Simulation summary

α-cristobalite SiO2(101) with 4.9 single silanols per nm², reaction Zn-O-H* + Zr(NMe2)4 → Zn-O-Zr(NMe2)3* + HNMe2 (next cycle's ligand exchange; following O-H* + ZnMe2 → O-ZnMe* + CH4 and then O-ZnMe* + H2O → O-Zn(OH)* + CH4; the grafted Zn is bonded to one O and one OH of the surface), 1.63 nm² cell; HSE06-D3(BJ)//r2SCAN+rVV10 with a ωB97M-V cluster correction (remark: not checked against measurements); adsorption energy prior to reaction (negative values indicate binding): -2.09 eV; E_rxn (non-interacting reactants to non-interacting products): -1.66 eV; ΔE (separated reactants → adsorbed products, before desorption): -3.01 eV; ΔE_des (gaseous product): 1.36 eV